Calculated properties

Task: estimate the HSE06 result for a manganese-for-germanium substitution in argutite (germanium oxide) (charge 0, spin 3/2, about D2h symmetry, nucleus: Mn with 6 O at 1.88 to 1.91 Å, part of the defect and with the most spin) (remark: transition-metal guests' couplings missed their lab check; the orbital term is left out, and may be large).
Answer: principal ⁵⁵Mn hyperfine value (smallest in size) -113 MHz, principal ⁵⁵Mn hyperfine value (middle in size) -127 MHz, principal ⁵⁵Mn hyperfine value (largest in size) -132 MHz and core-polarization part of the isotropic ⁵⁵Mn hyperfine coupling -253 MHz